With rSCAN, we obtain for InBPSb (R3m, rhombohedral) an average electron effective mass of 0.32 m₀.

Calculations on GaPOS$_{3}$ (P1, triclinic) (+2.4% axial strain along [001] at fixed cross-section) with evGW@r²SCAN yield a computed smallest direct gap of 5.513 eV.

Calculations on LiZrPdIn (F-43m, cubic) with r²SCAN yield an E$_{f}$ of -0.65 eV per atom.

With r²SCAN+D4, we obtain for Cs3KAu2As2 (Pm) (remark: doubtful: it includes the strain energy of another functional's geometry) an E$_{f}$ of -0.58 eV per atom.